Task: estimate the r²SCAN result for Li2HgOF2 in Cmc2_1, No. 36.
Answer: magnetic moment per atom 0.00 μB per atom

Task: estimate the PBEsol result for Ac5CoSe4 in R-3m, No. 166.
Answer: E_form -1.47 eV/atom